crystal; space group; functional; result
K2Cu2MnCl6; C2/m; r2SCAN+U+rVV10; "avg. Bader vol. (K) 21.8 Å³; avg. Bader vol. (Cu) 15.2 Å³; avg. Bader vol. (Mn) 11.3 Å³; avg. Bader vol. (Cl) 30.1 Å³"
Cd(OH)2; P-3m1; r2SCAN+rVV10; "EFG tensor eigenvalue Vzz for H 4.32 ×10²¹ V/m²; EFG asymmetry (H) 0.00; modulus of the hydrogen nuclear quadrupole coupling e²Qq/h 0.299 MHz; highest H NQR frequency 0.224 MHz"
La3Ag2Al7; #166; r2SCAN meta-GGA; "shear modulus of elasticity 50.7 GPa; E-modulus 125 GPa; Poisson's ratio ν 0.24; density 5.38 g/cm3; bulk modulus (K) 79.4 GPa; universal anisotropy index (5G_V/GR + KV/KR − 6) 0.10"
Ba4As2ICl; #10; r2SCAN+rVV10; average electron effective mass 0.47 m₀